First-principles data

Crystal	Space group	Theory	Surface energy [J/m2]
CsAg(2 2 1) slab	Pm-3m, no. 221	DFT-r2SCAN	0.19